DFT results

At the SevenNet-l3i5 (machine-learned potential) level, FeCo3 [Pmmn] (at 2.5 GPa) shows a V/N of 10.4 Å³/atom.
According to PET-OMat-S (machine-learned potential), FePtNi2 [P4/mmm] has a V/N of 12.4 Å³/atom.